Computed values

Crystal, Symmetry, Case, Theory, Remark, Result
Sc3CoNiPt, I4/mmm, -, PET-OMat-S (machine-learned potential), -, transverse elastic wave velocity in the polycrystal 2.258 km s⁻¹; elastic Debye temperature θD 297.3 K
CV2, P-3m1, +1.2% uniaxial strain along [11-20], LDA, "doubtful: the cells may differ in a second way, such as a distortion that only some of them made, so their differences needn't come from the stated change", minimum optical phonon frequency ω_min at the Γ point (imaginary modes negative) 255.4 cm-1